Calculated properties

[DFT (PBEsol)] titanium cobalt sulfide (Ti3CoS6) [R-3, No. 148]: electronic DOS in a window of about ±0.4 eV centered on the Fermi energy = 0.466 states/eV per atom